Calculated properties

crystal  symmetry  system  method  result
monoclinic HfO₂  P2₁/c, monoclinic  Nb–vacancy defect pair (NbHf–VO), charge +2, spin 1/2, on the O site with 3 Hf at a mean 2.08 Å, about C1 symmetry, nucleus: Hf with 7 O at 2.04 to 2.27 Å, 3.42 Å from the atom with the most spin  HSE  local spin population from Voronoi analysis 0.003 electrons; d contribution to the site's PAW-sphere spin magnetisation 0.002 electrons
4H-SiC  P63mc  S on C's site next to a vacancy of C, 4H polytype, charge +1, spin 1/2, on the hexagonal site of C and the quasi-cubic site of C, about Cs symmetry, nucleus: Si with 2 C at 2.01 Å, 1 Si at 2.33 Å and 1 S at 2.44 Å, 2.66 Å from the atom with the most spin  r2SCAN on HSE06 geometries  local spin population from Voronoi analysis 0.116 electrons